Q: What does r²SCAN give for a C dangling bond with three Si neighbors and an added H atom near the polar 4H-SiC/SiO₂ interface in model 4 (at a depth of 0.9 Å in 4H-SiC, measured from interface 2 between its C face (0001̄) and SiO₂) (remark: one site in one model; a lower structure may be missing; the same calculation in HSE06 missed its lab check)?
A: The binding energy of H (positive for bound) referenced to the H interstitial 7.2 Å deep in 4H-SiC, E_F at the valence-band maximum of 4H-SiC is 3.06 eV, the dissociation energy to interstitial H 7.2 Å inside the 4H-SiC, Fermi level at the middle of the 4H-SiC band gap is 4.36 eV and the E_b (positive = bound) vs. H_i at 7.2 Å depth in 4H-SiC, E_F = E_CBM of 4H-SiC is 1.89 eV.